LiBiH6 (R-3) was studied in GGA-PBEsol, where its formation energy equals 0.44 eV/atom.

AlB5N6 (P-62m, No. 189) was studied in rVV10, where its formation energy equals -1.15 eV/atom.

Within LDA, SrPt2As2 (P4/nmm) (remark: doubtful: it includes the strain energy of another functional's geometry) is found to have a formation energy of -0.78 eV/atom.

Within PET-MAD-S 1.6 (machine-learned potential), CaZn2PSb (Pmmm) is found to have a formation energy of -0.49 eV/atom.

ordered Sn0.3Ge0.4Si0.3 (R3m, No. 160) was studied in GGA-PBE, where its formation energy equals 0.13 eV/atom.

Within GGA-PBEsol, NbAlO4 (P-4m2, No. 115) (remark: doubtful: it includes the strain energy of another functional's geometry) is found to have a formation energy of -2.78 eV/atom.

WTa3S8 (Imm2, No. 44) was studied in LDA, where its formation energy equals -1.35 eV/atom.

GaIn2Sb3 (Imm2, No. 44) was studied in GGA-PBEsol, where its formation energy equals -0.09 eV/atom.

Within PBE+U, CoMnBa4O6 (Cc, No. 9) is found to have a formation energy of -2.52 eV/atom.

Within LDA, Al2NP (P-6m2, No. 187) is found to have a formation energy of -0.07 eV/atom.

Within PBE+U, VPbY3O8 (Cmcm, No. 63) is found to have a formation energy of -3.22 eV/atom.

Within r²SCAN+SOC, ordered Ga0.625Sc0.375N (P3m1, No. 156) is found to have a formation energy of -1.05 eV/atom.

Within optB88-vdW, ordered TiSe0.5Te1.5 (P21/m, No. 11) is found to have a formation energy of -0.84 eV/atom.

Within LDA, Al2Nb3Ti3C4 (P3m1, No. 156) (remark: doubtful: it includes the strain energy of another functional's geometry) is found to have a formation energy of -0.76 eV/atom.

Within PBE+D3(BJ), ordered In0.25Ga0.5Al0.25Sb (Cm, No. 8) (remark: doubtful: it includes the strain energy of another functional's geometry) is found to have a formation energy of -0.07 eV/atom.

WSe3 (Pm-3m, No. 221) was studied in GGA-PBE (remark: doubtful: it includes the strain energy of another functional's geometry), where its formation energy equals 0.22 eV/atom.

Zr2AgCuSi4 (P-4m2) was studied in GGA-PBE (remark: doubtful: it includes the strain energy of another functional's geometry), where its formation energy equals -0.43 eV/atom.

ordered Hg0.5Zn0.5S0.5Se0.5 (P3m1, No. 156) was studied in GGA-PBEsol, where its formation energy equals -0.43 eV/atom.

Within GGA-PBEsol, Ir6LaLuB4 (P6/mmm, No. 191) (remark: doubtful: it includes the strain energy of another functional's geometry) is found to have a formation energy of -0.63 eV/atom.

Ti2ZrN3 (I4/mmm, No. 139) was studied in PET-OMat-S (machine-learned potential), where its formation energy equals -1.74 eV/atom.

Pt6Nb7 (R-3m, No. 166) was studied in GGA-PBEsol, where its formation energy equals -0.50 eV/atom.

Within LDA, Ti2SnPb3O9 (Cmmm, No. 65) is found to have a formation energy of -2.36 eV/atom.

PtHfSi (F-43m, No. 216) was studied in PET-OMat-S (machine-learned potential), where its formation energy equals -1.02 eV/atom.

Ru2NbMo (P4/mmm, No. 123) was studied in PET-MAD-S 1.6 (machine-learned potential), where its formation energy equals -0.04 eV/atom.

Within GGA-PBEsol, wurtzite AlAs (P63mc) is found to have a formation energy of -0.43 eV/atom. Experimentally, AlAs (F-43m) has a formation enthalpy of -29 kcal/mol.

δ-Ga3Ni5 was studied in GGA-PBEsol, where its formation energy equals -0.42 eV/atom.

η2-CuAl was studied in LDA (remark: doubtful: it includes the strain energy of another functional's geometry), where its formation energy equals -0.24 eV/atom. In the lab, it shows a formation enthalpy of -9.8 kcal/mol (298 K).

tetragonal SrZrO3 (I4/mcm) was studied in GGA-PBE, where its formation energy equals -3.28 eV/atom. As measured, SrZrO3 (Pnma) has a formation enthalpy of -1767.3 kJ/mol (298 K).

Within rSCAN, scheelite-type VYO4 (remark: doubtful: it includes the strain energy of another functional's geometry) is found to have a formation energy of -3.30 eV/atom.

B4N3P (C2/m, No. 12) was studied in rVV10, where its formation energy equals -0.65 eV/atom.

Within MS2, NbNaN2 (R-3m, No. 166) (remark: doubtful: it includes the strain energy of another functional's geometry) is found to have a formation energy of -0.85 eV/atom.

Hf2Ti4CN (P-3m1, No. 164) was studied in r²SCAN+rVV10 (remark: doubtful: it includes the strain energy of another functional's geometry), where its formation energy equals -0.80 eV/atom.